Task: estimate the r2SCAN result for tetragonal Ir5Ru4 [I4/mmm].
Answer: average volume of ruthenium atoms by Bader partitioning 12.8 Å³ and average volume of iridium atoms by Bader partitioning 14.7 Å³

Q: What does r2SCAN give for PtSn4-type IrSn4?
A: The average volume of iridium atoms by Bader partitioning is 23.2 Å³ and the average volume of tin atoms by Bader partitioning is 23.2 Å³.

Q: What does r2SCAN give for CsIr2As2 [I4/mmm]?
A: The average volume of cesium atoms by Bader partitioning is 34.1 Å³, the average volume of iridium atoms by Bader partitioning is 20.6 Å³ and the average volume of arsenic atoms by Bader partitioning is 22.6 Å³.

Q: What does r2SCAN give for orthorhombic Ga9Mg3Rh2 [Immm]?
A: The average volume of magnesium atoms by Bader partitioning is 6.5 Å³, the average volume of rhodium atoms by Bader partitioning is 20.5 Å³ and the average volume of gallium atoms by Bader partitioning is 19.1 Å³.

Task: estimate the r²SCAN+rVV10 result for orthorhombic CuInNpSe3 [Cmcm].
Answer: average volume of copper atoms by Bader partitioning 14.1 Å³, average volume of indium atoms by Bader partitioning 27.4 Å³, average volume of neptunium atoms by Bader partitioning 19.8 Å³ and average volume of selenium atoms by Bader partitioning 30.0 Å³

Task: estimate the r2SCAN result for monoclinic GeLi2Se4Zr [P2/m].
Answer: average volume of lithium atoms by Bader partitioning 4.0 Å³, average volume of zirconium atoms by Bader partitioning 13.7 Å³, average volume of germanium atoms by Bader partitioning 16.8 Å³ and average volume of selenium atoms by Bader partitioning 32.7 Å³

Q: What does r2SCAN give for Y3Sc7Ir4 [C2/m]?
A: The average volume of yttrium atoms by Bader partitioning is 18.1 Å³, the average volume of scandium atoms by Bader partitioning is 14.5 Å³ and the average volume of iridium atoms by Bader partitioning is 38.8 Å³.

Q: What does r²SCAN+rVV10 give for C16H8F4I2N4 [P-1]?
A: The average volume of carbon atoms by Bader partitioning is 9.8 Å³, the average volume of hydrogen atoms by Bader partitioning is 6.4 Å³, the average volume of nitrogen atoms by Bader partitioning is 14.3 Å³, the average volume of iodine atoms by Bader partitioning is 41.2 Å³ and the average volume of fluorine atoms by Bader partitioning is 14.7 Å³.

Task: estimate the r²SCAN+rVV10 result for Pb2ScAlSe5 [Cmc21].
Answer: average volume of lead atoms by Bader partitioning 25.1 Å³, average volume of scandium atoms by Bader partitioning 10.9 Å³, average volume of aluminum atoms by Bader partitioning 6.1 Å³ and average volume of selenium atoms by Bader partitioning 32.6 Å³

Q: What does r2SCAN give for triclinic LiH2C5O4 [P-1]?
A: The average volume of lithium atoms by Bader partitioning is 3.1 Å³, the average volume of hydrogen atoms by Bader partitioning is 3.4 Å³, the average volume of carbon atoms by Bader partitioning is 8.3 Å³ and the average volume of oxygen atoms by Bader partitioning is 17.4 Å³.

Q: What does r2SCAN give for tetragonal InPt4Sr2Zn3 [P-4m2]?
A: The average volume of strontium atoms by Bader partitioning is 18.1 Å³, the average volume of platinum atoms by Bader partitioning is 26.0 Å³, the average volume of zinc atoms by Bader partitioning is 14.3 Å³ and the average volume of indium atoms by Bader partitioning is 19.1 Å³.

Q: What does r2SCAN give for orthorhombic CaCuGdS2Se [Cmcm]?
A: The average volume of calcium atoms by Bader partitioning is 14.2 Å³, the average volume of gadolinium atoms by Bader partitioning is 16.5 Å³, the average volume of copper atoms by Bader partitioning is 13.6 Å³, the average volume of selenium atoms by Bader partitioning is 30.7 Å³ and the average volume of sulfur atoms by Bader partitioning is 29.4 Å³.

Q: What does r²SCAN+rVV10 give for monoclinic Ca2CeLiTe4 [P2/m]?
A: The average volume of lithium atoms by Bader partitioning is 4.6 Å³, the average volume of calcium atoms by Bader partitioning is 14.7 Å³, the average volume of cerium atoms by Bader partitioning is 22.4 Å³ and the average volume of tellurium atoms by Bader partitioning is 49.1 Å³.

Q: What does r2SCAN give for orthorhombic AlCu2Ga [Pmmn]?
A: The average volume of copper atoms by Bader partitioning is 14.1 Å³, the average volume of gallium atoms by Bader partitioning is 15.7 Å³ and the average volume of aluminum atoms by Bader partitioning is 8.4 Å³.

Task: estimate the r2SCAN result for hexagonal IrYZn [P-62m].
Answer: average volume of yttrium atoms by Bader partitioning 14.6 Å³, average volume of iridium atoms by Bader partitioning 26.8 Å³ and average volume of zinc atoms by Bader partitioning 15.2 Å³

Task: estimate the r2SCAN result for cubic AuLaPd4 [F-43m].
Answer: average volume of lanthanum atoms by Bader partitioning 19.1 Å³, average volume of palladium atoms by Bader partitioning 17.1 Å³ and average volume of gold atoms by Bader partitioning 22.3 Å³

Q: What does r²SCAN+rVV10 give for monoclinic C13H13N [P2_1]?
A: The average volume of carbon atoms by Bader partitioning is 9.6 Å³, the average volume of hydrogen atoms by Bader partitioning is 6.5 Å³ and the average volume of nitrogen atoms by Bader partitioning is 16.2 Å³.

Task: estimate the r²SCAN+rVV10 result for monoclinic C4H10N4S2 [P2_1/c].
Answer: average volume of carbon atoms by Bader partitioning 9.7 Å³, average volume of hydrogen atoms by Bader partitioning 4.2 Å³, average volume of nitrogen atoms by Bader partitioning 17.3 Å³ and average volume of sulfur atoms by Bader partitioning 30.0 Å³

Task: estimate the r2SCAN result for monoclinic InPdPt [C2/m].
Answer: average volume of palladium atoms by Bader partitioning 16.4 Å³, average volume of platinum atoms by Bader partitioning 19.0 Å³ and average volume of indium atoms by Bader partitioning 14.4 Å³

Task: estimate the r2SCAN result for La13Sc3 [Amm2].
Answer: average volume of lanthanum atoms by Bader partitioning 37.3 Å³ and average volume of scandium atoms by Bader partitioning 28.9 Å³

Q: What does r²SCAN+rVV10 give for C6H6N2O2 [P21/c]?
A: The average volume of carbon atoms by Bader partitioning is 9.2 Å³, the average volume of hydrogen atoms by Bader partitioning is 3.7 Å³, the average volume of oxygen atoms by Bader partitioning is 16.1 Å³ and the average volume of nitrogen atoms by Bader partitioning is 16.2 Å³.

Task: estimate the r²SCAN+rVV10 result for triclinic C26H18F8N4O8 [P-1].
Answer: average volume of carbon atoms by Bader partitioning 8.2 Å³, average volume of hydrogen atoms by Bader partitioning 4.8 Å³, average volume of oxygen atoms by Bader partitioning 16.8 Å³, average volume of nitrogen atoms by Bader partitioning 12.0 Å³ and average volume of fluorine atoms by Bader partitioning 14.4 Å³

Q: What does r2SCAN give for orthorhombic AuEu [Pnma]?
A: The average volume of europium atoms by Bader partitioning is 21.8 Å³ and the average volume of gold atoms by Bader partitioning is 32.4 Å³.

Task: estimate the r2SCAN result for tetragonal Ga2La2Sn [P4/mbm].
Answer: average volume of lanthanum atoms by Bader partitioning 24.7 Å³, average volume of gallium atoms by Bader partitioning 24.6 Å³ and average volume of tin atoms by Bader partitioning 33.5 Å³

Q: What does r2SCAN give for tetragonal HoN2PaSe [I4mm]?
A: The average volume of holmium atoms by Bader partitioning is 14.9 Å³, the average volume of protactinium atoms by Bader partitioning is 18.4 Å³, the average volume of nitrogen atoms by Bader partitioning is 12.6 Å³ and the average volume of selenium atoms by Bader partitioning is 32.5 Å³.

Task: estimate the r2SCAN result for triclinic Sn3Y2 [P-1].
Answer: average volume of yttrium atoms by Bader partitioning 17.8 Å³ and average volume of tin atoms by Bader partitioning 32.4 Å³

Q: What does r²SCAN+U give for ilmenite NiO3Ti [R-3]?
A: The average volume of nickel atoms by Bader partitioning is 8.8 Å³, the average volume of titanium atoms by Bader partitioning is 6.9 Å³ and the average volume of oxygen atoms by Bader partitioning is 11.7 Å³.

Q: What does r2SCAN give for cubic AgCuLaMg [F-43m]?
A: The average volume of lanthanum atoms by Bader partitioning is 22.6 Å³, the average volume of magnesium atoms by Bader partitioning is 8.7 Å³, the average volume of copper atoms by Bader partitioning is 26.5 Å³ and the average volume of silver atoms by Bader partitioning is 30.5 Å³.

Q: What does r2SCAN give for cubic Pt5Pu [F-43m]?
A: The average volume of plutonium atoms by Bader partitioning is 17.6 Å³ and the average volume of platinum atoms by Bader partitioning is 17.5 Å³.

Q: What does r²SCAN+U give for triclinic CrLa3O12Ti3 [P1]?
A: The average volume of lanthanum atoms by Bader partitioning is 17.2 Å³, the average volume of chromium atoms by Bader partitioning is 7.4 Å³, the average volume of titanium atoms by Bader partitioning is 6.7 Å³ and the average volume of oxygen atoms by Bader partitioning is 12.7 Å³.

Q: What does r2SCAN give for triclinic Ag2HO14P4Rb3 [P-1]?
A: The average volume of rubidium atoms by Bader partitioning is 25.2 Å³, the average volume of silver atoms by Bader partitioning is 17.7 Å³, the average volume of hydrogen atoms by Bader partitioning is 1.1 Å³, the average volume of phosphorus atoms by Bader partitioning is 3.0 Å³ and the average volume of oxygen atoms by Bader partitioning is 16.6 Å³.

Q: What does r2SCAN give for hexagonal Ga2Pd3Y [P6/mmm]?
A: The average volume of yttrium atoms by Bader partitioning is 16.6 Å³, the average volume of palladium atoms by Bader partitioning is 20.0 Å³ and the average volume of gallium atoms by Bader partitioning is 14.1 Å³.